formula, symmetry, method, remark, mixing energy relative to SiO2 and TiO2 in the C2/c structure [meV per atom]
TiSi2O6, Cc, rigid-ion Morse (force field), doubtful: it relaxed to a cell whose proportions differ from the given one's by over 8%, 25.83